Computed values

Compound	Case	Method	Remark	¹¹⁵In quadrupole coupling C_Q (eQV_zz/h) [MHz]
low-density amorphous InGaZnO$_{4}$ (5.24 g/cm³)	In atom (bonded to 5 O at 2.01 to 2.23 Å), pristine, quenched model 3	LAK on r2SCAN geometries	such values missed their lab check, which had only other elements; a learned potential made the glass	-350